According to DFT (r2SCAN), N on O's site in amorphous InGaZnO4 (at an O site originally bonded to Ga at 1.91 Å, In at 2.14 Å, In at 2.26 Å, In at 2.33 Å) (remark: a learned potential made the glass; not checked against measurements, and a related check on crystals missed; a single hole may be bound too weakly; one site in one model; the holes would rather be in the valence band) has a transition level below conduction band (+1/0) of 1.40 eV and a transition level above valence band (+1/0) of -0.01 eV.